Calculated properties

Within mBEEF, Hg4SnSe5 in I4/mmm is found to have a volume per atom of 24 Å3/atom.

HfPt2Ga in P63/mmc ((11-20) biaxial strain, ε = +1.5%) was studied in WC, where its density of states within about 0.2 eV of the Fermi energy equals 0.429 states/eV per atom.